Q: What does r2SCAN give for CaHg4F12 (I4/mmm)?
A: The main component V$_{zz}$ of the EFG tensor at Hg is -9.03 ×10²¹ V/m² and the Hg quadrupolar asymmetry parameter η$_Q$ is 0.21.

Q: What does DD-RSH-CAM give for a Vac$_{Te}$ center in rock-salt PbTe (Fm$\bar{3}$m) (remark: further charges may be stable)?
A: The charge-state transition level (+2/0) referenced to the VBM is 0.59 eV and the charge-state transition level (+2/0) under the CBM is 0.34 eV.